Within dielectric-dependent PBE0, amorphous Mg0.6Si0.4O1.02N0.25 on 4H-SiC (remark: a learned potential made the glass) is found to have a computed insulator bandgap E_g of 5.770 eV.